YScAl2O6 [I-42m]; PBE; hole effective mass mh* harmonically averaged over directions 1.112 m₀
selenium (Se) [P3_121], under biaxial strain of +1.5% in the (0001) plane; PBEsol+D3(BJ) (remark: doubtful: the gap is so narrow that the bands may be inverted); hole effective mass mh* harmonically averaged over directions 0.138 m₀; vs observed: unstrained Se (trigonal, P3121): hole mass 1.4 m_e (density-of-states)
KMgSb [P4/nmm]; PBE; hole effective mass mh* harmonically averaged over directions 0.536 m₀
Sc3AlO6 [Cm]; PBEsol; hole effective mass mh* harmonically averaged over directions 2.740 m₀
W4S5Se3 [Pm], +1% biaxial strain in the (001) plane, other dimensions held; GFN1-xTB (tight binding); hole effective mass mh* harmonically averaged over directions 0.722 m₀; E_strained − E_unstrained 2.507 meV atom⁻¹; average in-plane normal stress (+ tensile, − compressive) 2.214 GPa
sulfur (S) [P3_121]; r²SCAN+D3(BJ); hole effective mass mh* harmonically averaged over directions 0.844 m₀
PbZr3O4Cl6 [Fm-3m], P = 12 GPa; PBEsol (remark: doubtful); hole effective mass mh* harmonically averaged over directions 1.592 m₀
Y3BiO4Se2 [Amm2], under biaxial strain of -0.5% in the (010) plane; r2SCAN; hole effective mass mh* harmonically averaged over directions 0.650 m₀; E_strained − E_unstrained 0.611 meV atom⁻¹; average in-plane normal stress (+ tensile, − compressive) -0.915 GPa
Mo2S3Se [P3m1], under biaxial strain of +3% in the (0001) plane; PBEsol (remark: doubtful: the gap is so narrow that the bands may be inverted); hole effective mass mh* harmonically averaged over directions 0.647 m₀
K3Sb2Cl9 [P321], under biaxial strain of +3% in the (0001) plane; PBEsol; hole effective mass mh* harmonically averaged over directions 0.767 m₀; E_strained − E_unstrained 1.408 meV atom⁻¹; average in-plane normal stress (+ tensile, − compressive) 0.296 GPa
Ag2Nb8O21 [C2/m]; r2SCAN; hole effective mass mh* harmonically averaged over directions 2.518 m₀
Mg5Sn2O7 [C2/m], on the lattice of Mg5Zn2O7; PBE+D3(BJ); hole effective mass mh* harmonically averaged over directions 0.533 m₀
Sr2PbTiO6 [P4/mmm]; r2SCAN (remark: doubtful); hole effective mass mh* harmonically averaged over directions 0.533 m₀
BaSrHf2O6 [P4/mmm], +1.2% uniaxial strain along [001]; rev-vdW-DF2; hole effective mass mh* harmonically averaged over directions 1.163 m₀
AgHgSbS3 [Cc], with the lattice vectors of AgHgAsS3; PBEsol; hole effective mass mh* harmonically averaged over directions 0.485 m₀
InAl2Sb3 [P3m1]; PBE+D4; hole effective mass mh* harmonically averaged over directions 0.095 m₀